DFT results

r2SCAN meta-GGA gives Ra3In2O6 (I4/mmm) an atomic volume of 18.4 Å³/atom.